Computed values

With SevenNet-0 (machine-learned potential), we obtain for Cs₂OsCl₂Br₄ (I4/mmm, tetragonal) a shear modulus (VRH average) of 2.29 GPa, a Young's modulus E in the Hill approximation of 6.23 GPa, an elastic stiffness constant C11 of 9.76 GPa, an elastic stiffness constant C12 of 4.54 GPa, an elastic stiffness constant C13 of 7.22 GPa and an elastic stiffness constant C33 of 12.27 GPa.

Calculations on ordered In₀.₄Al₀.₆P₀.₈Sb₀.₂ (Imm2, orthorhombic) with PET-OMat-S (machine-learned potential) yield a shear modulus (VRH average) of 35.57 GPa, a Young's modulus E in the Hill approximation of 90.01 GPa, a Voigt-Reuss-Hill Poisson ratio ν_VRH of 0.265, a HV (empirical estimate) of 5.371 GPa, a longitudinal wave velocity of the polycrystalline aggregate of 5.451 km s⁻¹ and a polycrystalline transverse sound velocity of 3.082 km s⁻¹.

Calculations on Ag₂YGaGeO₆ (C2, monoclinic) with MACE-MPA-0 (machine-learned potential) yield a shear modulus (VRH average) of 31.37 GPa, a Young's modulus E in the Hill approximation of 84.29 GPa, a Voigt-Reuss-Hill Poisson ratio ν_VRH of 0.344, a longitudinal wave velocity of the polycrystalline aggregate of 4.882 km s⁻¹, a polycrystalline transverse sound velocity of 2.383 km s⁻¹ and a θD^el of 324.3 K.

Calculations on In₅AlP₄Sb₂ (Pm, monoclinic) with PET-OMAD-S (machine-learned potential) yield a shear modulus (VRH average) of 25.11 GPa, a Young's modulus E in the Hill approximation of 65.62 GPa, a Voigt-Reuss-Hill Poisson ratio ν_VRH of 0.306, a HV (empirical estimate) of 3.792 GPa, a longitudinal wave velocity of the polycrystalline aggregate of 4.286 km s⁻¹ and a polycrystalline transverse sound velocity of 2.264 km s⁻¹.

Calculations on BaAu2 (P6/mmm) with PET-OMat-S (machine-learned potential) yield a shear modulus (VRH average) of 15.45 GPa, a Young's modulus E in the Hill approximation of 41.49 GPa, an elastic stiffness constant C11 of 80.32 GPa, an elastic stiffness constant C12 of 58.56 GPa, an elastic stiffness constant C13 of 24.39 GPa and an elastic stiffness constant C33 of 49.93 GPa.

With PET-OMat-S (machine-learned potential), we obtain for VNi₂Ge (I4/mmm, tetragonal) a shear modulus (VRH average) of 46.42 GPa, a Young's modulus E in the Hill approximation of 128.6 GPa, an elastic stiffness constant C11 of 237.8 GPa, an elastic stiffness constant C12 of 171.2 GPa, an elastic stiffness constant C13 of 159.5 GPa and an elastic stiffness constant C33 of 226.5 GPa.

With PBEsol, we obtain for MgY₂Pd₃ (P4/mmm, tetragonal) a shear modulus (VRH average) of 36.64 GPa, a Young's modulus E in the Hill approximation of 97.87 GPa, an elastic stiffness constant C11 of 140.6 GPa, an elastic stiffness constant C12 of 69.94 GPa, an elastic stiffness constant C13 of 82.99 GPa and an elastic stiffness constant C33 of 141.6 GPa.

Calculations on BaCuBi (P6₃/mmc, hexagonal) with PBEsol yield a shear modulus (VRH average) of 27.08 GPa, a Young's modulus E in the Hill approximation of 67.42 GPa, an elastic stiffness constant C11 of 92.44 GPa, an elastic stiffness constant C12 of 31.45 GPa, an elastic stiffness constant C13 of 26.34 GPa and an elastic stiffness constant C33 of 56.15 GPa.

Calculations on Zr₄PbSiN₂ (P2/m, monoclinic) (lattice fixed to that of Ti₄PbSiN₂) with PET-OMAD-S (machine-learned potential) yield a shear modulus (VRH average) of 85.00 GPa, a Young's modulus E in the Hill approximation of 233.9 GPa, a Voigt-Reuss-Hill Poisson ratio ν_VRH of 0.376, a longitudinal wave velocity of the polycrystalline aggregate of 6.657 km s⁻¹, a polycrystalline transverse sound velocity of 2.970 km s⁻¹ and a θD^el of 418.7 K.

Calculations on PdS₂Br₆ (P1̄, triclinic) (lattice fixed to that of PdSe₂Br₆) with SevenNet-0+D3(BJ) (machine-learned potential) (remark: doubtful: it relaxed to a cell whose proportions differ from the given one's by over 8%) yield a shear modulus (VRH average) of 2.23 GPa, a Young's modulus E in the Hill approximation of 6.09 GPa and a Voigt-Reuss-Hill Poisson ratio ν_VRH of 0.363.

Calculations on CdGaBiSe (R3m, rhombohedral) with PET-OMat-S (machine-learned potential) yield a shear modulus (VRH average) of 17.33 GPa, a Young's modulus E in the Hill approximation of 45.03 GPa, an elastic stiffness constant C11 of 64.39 GPa, an elastic stiffness constant C12 of 25.62 GPa, an elastic stiffness constant C13 of 21.41 GPa and an elastic stiffness constant C33 of 70.71 GPa.

With PET-OMat-S (machine-learned potential), we obtain for MnSnPAs (I2₁2₁2₁, orthorhombic) (remark: not the ground state; doubtful: it relaxed to a cell whose proportions differ from the given one's by over 8%) a shear modulus (VRH average) of 14.64 GPa, a Young's modulus E in the Hill approximation of 40.45 GPa, a Voigt-Reuss-Hill Poisson ratio ν_VRH of 0.382, a longitudinal wave velocity of the polycrystalline aggregate of 4.100 km s⁻¹, a polycrystalline transverse sound velocity of 1.793 km s⁻¹ and a θD^el of 204.8 K.

With PBEsol, we obtain for YGaF₆ (Fm3̄m, cubic) a shear modulus (VRH average) of 39.22 GPa, a Young's modulus E in the Hill approximation of 103.4 GPa, an elastic stiffness constant C11 of 238.3 GPa, an elastic stiffness constant C12 of 23.17 GPa and an elastic stiffness constant C44 of 16.78 GPa.

Calculations on LuVN₂ (P6₃/mmc, hexagonal) with PBEsol yield a shear modulus (VRH average) of 172.9 GPa, a Young's modulus E in the Hill approximation of 423.2 GPa, an elastic stiffness constant C11 of 462.5 GPa, an elastic stiffness constant C12 of 146.2 GPa, an elastic stiffness constant C13 of 130.3 GPa and an elastic stiffness constant C33 of 569.9 GPa.

Calculations on Na₂CdSiSe₃Te (Cm, monoclinic) (at p = 0.5 GPa) with PBEsol yield a shear modulus (VRH average) of 9.59 GPa, a Young's modulus E in the Hill approximation of 26.04 GPa, a Voigt-Reuss-Hill Poisson ratio ν_VRH of 0.358, a longitudinal wave velocity of the polycrystalline aggregate of 3.177 km s⁻¹ and a polycrystalline transverse sound velocity of 1.494 km s⁻¹.

With SevenNet-l3i5 (machine-learned potential), we obtain for BiVF₆ (R3̄, rhombohedral) a shear modulus (VRH average) of 10.10 GPa, a Young's modulus E in the Hill approximation of 19.96 GPa, an elastic stiffness constant C11 of 19.51 GPa, an elastic stiffness constant C12 of -10.79 GPa, an elastic stiffness constant C13 of 6.05 GPa and an elastic stiffness constant C33 of 36.84 GPa.

Calculations on Ag₄Zn₃ (I4/mmm, tetragonal) with MACE-MPA-0 (machine-learned potential) (remark: doubtful: it relaxed to a cell whose proportions differ from the given one's by over 8%) yield a shear modulus (VRH average) of 19.91 GPa, a Young's modulus E in the Hill approximation of 54.97 GPa, an elastic stiffness constant C11 of 110.4 GPa, an elastic stiffness constant C12 of 50.88 GPa, an elastic stiffness constant C13 of 73.51 GPa and an elastic stiffness constant C33 of 78.15 GPa.

With PET-OMat-S (machine-learned potential), we obtain for La₃Fe₂Ge₂ (Immm, orthorhombic) a shear modulus (VRH average) of 22.89 GPa, a Young's modulus E in the Hill approximation of 61.20 GPa, a Voigt-Reuss-Hill Poisson ratio ν_VRH of 0.337, a longitudinal wave velocity of the polycrystalline aggregate of 3.716 km s⁻¹, a polycrystalline transverse sound velocity of 1.844 km s⁻¹ and a θD^el of 214.4 K.

With r2SCAN, we obtain for NbSbO5 (P4/nmm) a shear modulus (VRH average) of 42.67 GPa, a Young's modulus E in the Hill approximation of 112.2 GPa, an elastic stiffness constant C11 of 183.4 GPa, an elastic stiffness constant C12 of 97.59 GPa and an elastic stiffness constant C13 of 62.89 GPa.

Calculations on NaNiF₃ (Pm3̄m, cubic) with SevenNet-0 (machine-learned potential) yield a shear modulus (VRH average) of 31.40 GPa, a Young's modulus E in the Hill approximation of 82.90 GPa, a highest phonon frequency at q = 0 for the cell used in the calculation of 528.5 1/cm, a Voigt-Reuss-Hill Poisson ratio ν_VRH of 0.320, a longitudinal wave velocity of the polycrystalline aggregate of 5.737 km s⁻¹ and a polycrystalline transverse sound velocity of 2.951 km s⁻¹.

Calculations on MgPbSeTe (Pmm2, orthorhombic) with PBEsol yield a shear modulus (VRH average) of 21.89 GPa, a Young's modulus E in the Hill approximation of 54.41 GPa, a Voigt-Reuss-Hill Poisson ratio ν_VRH of 0.243, a longitudinal wave velocity of the polycrystalline aggregate of 3.216 km s⁻¹, a polycrystalline transverse sound velocity of 1.874 km s⁻¹ and a θD^el of 201.0 K.

Calculations on Ta2MnRu (P4/mmm) with PET-OMat-S (machine-learned potential) yield a shear modulus (VRH average) of 76.19 GPa, a Young's modulus E in the Hill approximation of 207.0 GPa, an elastic stiffness constant C11 of 346.2 GPa, an elastic stiffness constant C12 of 175.6 GPa, an elastic stiffness constant C13 of 204.3 GPa and an elastic stiffness constant C33 of 329.6 GPa.

Calculations on UNiSb (P6₃/mmc, hexagonal) with MACE-MPA-0 (machine-learned potential) yield a shear modulus (VRH average) of 37.66 GPa, a Young's modulus E in the Hill approximation of 101.0 GPa, an elastic stiffness constant C11 of 147.3 GPa, an elastic stiffness constant C12 of 98.90 GPa, an elastic stiffness constant C13 of 83.29 GPa and an elastic stiffness constant C33 of 134.3 GPa.

Calculations on OsPt₆Ni (P4/mmm, tetragonal) with PBEsol yield a shear modulus (VRH average) of 107.8 GPa, a Young's modulus E in the Hill approximation of 288.1 GPa, an elastic stiffness constant C11 of 408.8 GPa, an elastic stiffness constant C12 of 237.2 GPa, an elastic stiffness constant C13 of 239.8 GPa and an elastic stiffness constant C33 of 397.2 GPa.

Calculations on Ca₄NiCu₃ (Pmm2, orthorhombic) with PET-OMat-S (machine-learned potential) yield a shear modulus (VRH average) of 20.87 GPa, a Young's modulus E in the Hill approximation of 53.11 GPa, a Voigt-Reuss-Hill Poisson ratio ν_VRH of 0.273, a longitudinal wave velocity of the polycrystalline aggregate of 4.261 km s⁻¹, a polycrystalline transverse sound velocity of 2.382 km s⁻¹ and a θD^el of 277.1 K.

With r2SCAN, we obtain for K₂AgAuSe₂ (P6̄m2, hexagonal) a shear modulus (VRH average) of 16.51 GPa, a Young's modulus E in the Hill approximation of 42.70 GPa, an elastic stiffness constant C11 of 86.38 GPa, an elastic stiffness constant C12 of 52.62 GPa, an elastic stiffness constant C13 of 13.38 GPa and an elastic stiffness constant C33 of 33.63 GPa.

Calculations on Mg2Sc2Nb (I4/mmm) with PET-MAD-S 1.6 (machine-learned potential) yield a shear modulus (VRH average) of 25.39 GPa, a Young's modulus E in the Hill approximation of 65.84 GPa, an elastic stiffness constant C11 of 117.1 GPa, an elastic stiffness constant C12 of 10.37 GPa, an elastic stiffness constant C13 of 38.58 GPa and an elastic stiffness constant C33 of 77.52 GPa.

Calculations on ZrN (P6̄2m, hexagonal) with MACE-MPA-0 (machine-learned potential) yield a shear modulus (VRH average) of 88.46 GPa, a Young's modulus E in the Hill approximation of 232.3 GPa, an elastic stiffness constant C11 of 322.3 GPa, an elastic stiffness constant C12 of 168.2 GPa, an elastic stiffness constant C13 of 120.9 GPa and an elastic stiffness constant C33 of 400.8 GPa. Experiment gives ZrN (NaCl type, Fm-3m) a shear modulus of 159 GPa. Experiment gives ZrN (fcc, Fm-3m) a Young's modulus of 510 GPa.

With PET-OMat-S (machine-learned potential), we obtain for TaPt7 (I4/mmm) a shear modulus (VRH average) of 74.05 GPa, a Young's modulus E in the Hill approximation of 201.7 GPa, an elastic stiffness constant C11 of 307.2 GPa, an elastic stiffness constant C12 of 213.5 GPa, an elastic stiffness constant C13 of 208.0 GPa and an elastic stiffness constant C33 of 311.1 GPa.

With PET-OMAD-S (machine-learned potential), we obtain for Cu₂HgSnSTe₃ (Cm, monoclinic) a shear modulus (VRH average) of 17.91 GPa, a Young's modulus E in the Hill approximation of 48.24 GPa, a Voigt-Reuss-Hill Poisson ratio ν_VRH of 0.347, a longitudinal wave velocity of the polycrystalline aggregate of 3.404 km s⁻¹, a polycrystalline transverse sound velocity of 1.650 km s⁻¹ and a θD^el of 183.6 K.

Calculations on SrMg2Au2Si2 (R-3m) with PET-MAD-S 1.6 (machine-learned potential) yield a shear modulus (VRH average) of 40.10 GPa, a Young's modulus E in the Hill approximation of 101.0 GPa, an elastic stiffness constant C11 of 155.8 GPa, an elastic stiffness constant C12 of 54.09 GPa, an elastic stiffness constant C13 of 34.63 GPa and an elastic stiffness constant C33 of 94.60 GPa.

With r2SCAN, we obtain for AgAlS₂ (P4₂/m, tetragonal) a shear modulus (VRH average) of 6.08 GPa, a Young's modulus E in the Hill approximation of 15.25 GPa, an elastic stiffness constant C11 of 17.71 GPa, an elastic stiffness constant C12 of -0.72 GPa and an elastic stiffness constant C13 of 3.89 GPa.